First-principles data

Calculations on neutral Va_Ni (site 3 of 3) in Ni3 O6 Pt1 (R3) (40 atoms per supercell) with DFT-PBEsol yield a net magnetic moment of the simulation cell (spin only) of 0.000 Bohr magnetons and a largest local magnetic moment (spin contribution) of 1.193 Bohr magnetons.
With optB88-vdW, we obtain for Ti_Sc (8-fold site) in Ge3 Sc5 (P63/mcm) (on 1 of 20 sublattice sites) a D(E) averaged from about 0.4 eV below to about 0.4 eV above EF of 0.731 states/eV per atom.